First-principles data

DFT-PBEsol run on orthorhombic TiTaAl4 intermetallic in #74, +1.5% uniaxial strain along [010] finished: density of states within about 0.4 eV of the Fermi level = 0.482 states/eV per atom, energy relative to the unstrained cell = 1.846 meV/atom, uniaxial stress, positive in tension = 2.461 GPa
PET-OMAD-S (machine-learned potential) run on monoclinic ordered WSe0.5Te1.5 in #11 (remark: doubtful: it includes the strain energy of another functional's geometry) finished: formation energy = -0.19 eV per atom
DFT-PBEsol run on tetragonal ordered MgS0.5Se0.5 in #115, +1% biaxial strain in the (001) plane finished: static dielectric constant = 7.1
DFT-PBE run on tetragonal AlIn2P2Sb in #119, +1.5% biaxial strain in the (001) plane finished: strain normal to the (001) plane = -1.642 %